Al(CH3)2Cl* → Al(CH3)2* + Cl* on Ni-precovered Al/Ni-terminated NiAl(110) (22.4 Ni/nm²), slab cell with a surface area of 0.94 nm² by optB88-vdW//rev-vdW-DF2 (remark: this method puts whole depositions too far uphill; the surface itself rearranges; the program warned about an electronic state; the layer rearranges into a higher form than its reference, and a lower one may exist; an adsorbed state may be short-lived; the layer rearranges into a lower form than its reference) → reaction energy at infinite separation of the adsorbed species 0.12 eV
rhombohedral PZT 50/50 in R3m, point defect Pt_i by r2SCAN with HSE06 band edges (remark: a lower state may be missing; a charge may not be stable) → zero-phonon transition energy for electron capture by the q = +3 defect 2.74 eV, dFC (electron capture, initial charge state +3) 0.56 eV, average vibrational quantum for electron capture by a centre of charge +3 44 meV, classical electron capture barrier for charge state +3 2.09 eV, PL FWHM (300 K, electron capture, initial charge +3) 0.45 eV
amorphous oxide with a metal composition of In:Ga:Zn = 1:1:4, Zn atom (bonded to 4 O; 3.58 Å from the defect) at an O vacancy holding one H (charge -1; as H on metal; the missing O was bonded to 1 In and 3 Zn; nearest metals Zn at 1.7 Å, Zn at 1.9 Å, Zn at 2.0 Å, In at 2.4 Å and Zn at 3.6 Å) by r2SCAN (remark: such values missed their lab check; a learned potential made the glass; it may ionize in a larger cell; metals trap two of the electrons, and in HSE06 such forms are almost never as stable as charge +1; includes a lasting rearrangement of the glass) → ⁶⁷Zn quadrupolar coupling constant C_Q 19.4 MHz, quadrupolar asymmetry parameter ηQ 0.83
h-BN in P63/mmc, O on N's site next to O on N's site, at the measured lattice, charge +1, spin 1/2, about Cs symmetry, nucleus: N with 3 B at 1.42 to 1.46 Å, 2.89 Å from the atom with the most spin, mean of 2 alike by PBEsol on HSE06 geometries → isotropic ¹⁴N hfcc 0.47 MHz, axial part b of the ¹⁴N hyperfine interaction (A∥ = a_iso + 2b) -0.15 MHz, CQ(¹⁴N) 0.19 MHz, integrated spin magnetization in the atom's Voronoi volume 0.004 electrons
NH2 adsorbed on Ru(10-15) precovered with 2.4 Me-amd per nm², 1.69 nm² cell, Me-amd: N,N'-dimethylacetamidinate by optB88-vdW//rev-vdW-DF2 (remark: the same calculation in rev-vdW-DF2 missed its lab check on clean surfaces; the clean surface's cell may differ in width) → change in adsorption energy relative to the clean surface (positive = weaker binding) 0.49 eV
the aqueous cleavage of the Si-O bond of Si(OH)3-OB(OH)3⁻ (a cluster model of borosilicate glass) by OH⁻ with N(CH3)4⁺, 3 further explicit waters, etchant at 1 mol/L, its parts already together, associative path by ωB97M-V/C-PCM//B3LYP-D4 (remark: this method missed its lab check) → G(reactant complex) − G(separated reactants) at 25 °C -21.7 kJ mol⁻¹, ΔG‡(TS1) vs. separated reactants (Si–O formation + H transfer, 25 °C) 36.7 kJ mol⁻¹, Gibbs free energy of the intermediate (adduct) relative to the separated reactants at 25 °C 17.5 kJ mol⁻¹, free-energy change from the separated reactants to the second transition state (Si–O bond scission accompanied by hydrogen transfer) at 25 °C 34.0 kJ mol⁻¹, ΔGPC relative to isolated reactants (T = 25 °C) -13.0 kJ mol⁻¹
Co in P63/mmc, step along [1-210] (that of faces tilted towards (10-10)) on the (10-11) surface, unreconstructed, terrace ending in a close pair of planes, one layer high, from the vicinal (40-43) surface with terraces 17.0 Å wide, lowest-energy edge termination in PBEsol, whose least coordinated atom is Co with 8 neighbours by PBEsol (remark: the same calculation in r2SCAN+rVV10 missed its lab check; depends on the convention for the terraces' area, here their perpendicular projection) → step energy per repeat unit along the edge 103 meV, step energy per unit length 42.1 meV/Å
hydroxylated α-Al2O3(0001) (15.3 bridging OH/nm²), C atom (in a molecule with no bond to the surface; bonded to 3 H and N; one of 4 alike) of intact adsorbed Hf(NEtMe)4, surface coverage 0.73 nm⁻² by r2SCAN+rVV10 → minimum C–H bond length 1.09 angstrom, longest C–H bond 1.10 angstrom, bond length d(C-N) 1.46 angstrom, height h above the top non-H atom of the adsorbate-free slab 3.0 angstrom
interstitial O in amorphous InGaZnO4, at a site where it rests at charge 0 as a peroxide ion, with O bonded to Ga at 1.95 Å, Ga at 2.16 Å, and O bonded to Zn at 1.99 Å, Ga at 2.03 Å by DD-PBE0 (remark: a learned potential made the glass; not checked against measurements, and a related check on crystals missed; one site in one model; includes a lasting rearrangement of the glass) → charge-state transition level (0/2-) under the CBM 1.02 eV
reaction Rh(EtCp)(chd)* → Rh(cyclo[CH2CHCHCHCHCH])(EtCp)* + H* on Rh(111) precovered with 5.7 NH per nm², 1.57 nm² cell, chd: 1,3-cyclohexadiene by RPBE//rev-vdW-DF2 (remark: the reactant is unbound in this method, so this means little) → activation energy from the adsorbed reactant 1.48 eV
2H-MoS2 in P63/mmc, I on S's site by DD-RSH-CAM (remark: a charge may not be stable; this method missed its lab check) → charge-state transition level (0/-) referenced to the VBM 1.33 eV, charge-state transition level (0/-) under the CBM 0.04 eV
monoclinic hafnium oxide, C_O–Mg_Hf, charge -1, spin 1/2, on the O site with 3 Hf at a mean 2.08 Å, about C1 symmetry, nucleus: Mg with 6 O at 2.10 to 2.30 Å and 1 C at 2.34 Å, part of the defect, 2.34 Å from the atom with the most spin by PBEsol on HSE06 geometries (remark: this charge is never the stable one; the isotropic part lacks core polarization) → ²⁵Mg isotropic hyperfine coupling constant -1.22 MHz, anisotropic ²⁵Mg hyperfine coupling constant b (A∥ = a + 2b) -0.34 MHz
polar orthorhombic (Pca21) HfO2 with Ho on 12.5% of the cation sites and compensating vacancies on 3.12% of the O sites, stress-free, one quasi-random Hf28Ho4O62 cell, uniform polarization reversal with oxygen crossing the cation planes, through Pbcm by r2SCAN+rVV10 (remark: 4f levels left out) → volume per cation at the transition state 33.34 Å³, computed electronic band gap (at the transition state) 3.8 eV
otherwise H-covered Ge(001)-2×1, reaction SnH4(g) → SnH3* + H* (dissociative adsorption; SnH3 goes to the Sn atom and H to the Ge atom) at the two atoms of one dimer (bare Ge and bare Sn), 2.56 nm² cell by r2SCAN+rVV10 (remark: the saddle covers only part of the step) → R(Sn-Sn) in the transition-state geometry, new bond 3.54 angstrom, transition-state interatomic distance of the H–Ge bond made in the reaction 1.63 angstrom, transition-state interatomic distance of the Sn–H bond broken in the reaction 2.15 angstrom, lower bound on ν_imag at the transition state 155 cm-1
the reaction Al(CH3)3I* → Al(CH3)2I* + CH3* on Al/Cu-terminated η2-CuAl(001) (axes b < c < a) by rev-vdW-DF2 (remark: this method missed its lab check) → activation energy from the adsorbed reactant 0.36 eV
reaction [Ce(H2PO4)(H2O)7]²⁺ + H2PO4⁻ ⇌ [Ce(H2PO4)2(H2O)6]⁺ + H2O in aqueous solution, ligand, in any protonation state: phosphate by PBE0-D3(BJ)/SMD//B3LYP-D4 with no outer waters (remark: the same calculation in ωB97M-V/SMD missed its lab check; the method's mean absolute error on like measurements is 10.0 log units) → log10 of the stability constant at 25 °C 9.1
gaseous Y(vinyl)3, name: trivinylyttrium by G0W0@ωB97X-D3(BJ)//ωB97X-D3(BJ) (remark: not checked against measurements) → EB of occupied level 7 (numbered from the HOMO, degenerate levels grouped) 15.5 eV, EB of occupied level 8 (numbered from the HOMO, degenerate levels grouped) 18.6 eV, EB of occupied level 9 (numbered from the HOMO, degenerate levels grouped) 23.8 eV, EB of occupied level 10 (numbered from the HOMO, degenerate levels grouped) 31.7 eV
interstitial H in amorphous In-Sn-O with an In/Sn atomic ratio of 9/1, mean over samples, Fermi level at the conduction band minimum, against ½H2 by HISS (remark: a learned potential made the glass; the activation energy is too high, to judge by measurements on In-Ga-Zn oxides) → ΔEf(min) + ΔEm(long-range) for charge state +1 0.02 eV
gaseous Mg(EtCp)F, name: (ethylcyclopentadienyl)fluoromagnesium by binary-encounter-Bethe (BEB) theory on Hartree-Fock orbitals with an ωB97M-V threshold (remark: not checked against measurements) → Maxwellian-averaged ionization rate coefficient at an electron temperature of 2 eV 5.7e-16 m³/s, Maxwellian-averaged ionization rate coefficient at an electron temperature of 3 eV 3.9e-15 m³/s, Maxwellian-averaged ionization rate coefficient at an electron temperature of 5 eV 2.3e-14 m³/s, Maxwellian-averaged ionization rate coefficient at an electron temperature of 10 eV 1.2e-13 m³/s
amorphous oxide with a metal composition of In:Ga:Zn = 5:1:3, In atom (bonded to 5 O and 1 H; to 6 O without the defect; 1.84 Å from the defect) at an O vacancy holding one H (charge -1; as H on metal; the missing O was bonded to 4 In; nearest metals In at 1.7 Å, In at 1.8 Å, In at 2.2 Å, In at 2.4 Å and Zn at 3.2 Å) by r2SCAN (remark: not checked against measurements; a learned potential made the glass; it may ionize in a larger cell; metals trap two of the electrons, and in HSE06 such forms are almost never as stable as charge +1; without the cell's charged background, about 0.2 eV higher per unit of positive charge; with the core hole its sign may differ) → initial-state chemical shift of the In 1s binding energy from its mean in the defect-free film -0.04 eV, In 1s binding energy shift in the initial-state approximation, relative to the same atom without the defect -0.28 eV
monoclinic ZrO2 in P21/c, Mo on Zr's site, charge +1, spin 1/2, about C1 symmetry by PBEsol on HSE06 geometries → total molybdenum spin population 0.75 electrons, total oxygen spin population 0.20 electrons, total zirconium spin population 0.05 electrons
diamond-cubic Ge in Fd-3m, B on Ge's site next to S on Ge's site, in its lowest form at each charge by HSE06 → ε(+1/0) − E_VBM at ΔV/V = -1.5% (hydrostatic) 0.379 eV, ε(+1/0) − E_VBM at ΔV/V = +1.5% (hydrostatic) 0.448 eV, charge transition level ε(+1/0) relative to the VBM at -2% biaxial strain in the (001) plane, most favorable defect orientation 0.211 eV, charge transition level ε(+1/0) relative to the VBM at +2% biaxial strain in the (001) plane, most favorable defect orientation 0.235 eV, CTL (+1/0) from the valence band edge at -1% strain, [110] uniaxial loading, most favourable orientation 0.336 eV, CTL (+1/0) from the valence band edge at +1% strain, [110] uniaxial loading, most favourable orientation 0.364 eV
reaction Ta(NH3)(Cp)* → Ta(Cp)* + NH3* on N-terminated ε-TaN(10-11) by optB88-vdW//rev-vdW-DF2 (remark: this method puts whole depositions too far uphill) → reaction energy at infinite separation of the adsorbed species -0.72 eV
cleavage of the Si–Cl bond in the Si(SiH3)3–Cl cluster model of halogen-etched silicon by HF2⁻ in aqueous solution, 2 additional explicit H₂O, etchant at 1 mol L⁻¹, associative reaction path by DLPNO-CCSD(T)/CBS//B3LYP-D4 plus ωB97M-V/SMD solvation (remark: this method missed its lab check; in ωB97M-V/SMD it lies below a neighboring minimum, so is no barrier from that side) → G_rel of the 1st TS (forming Si–F bond, 25 °C, zero at separated reactants) 21.2 kJ mol⁻¹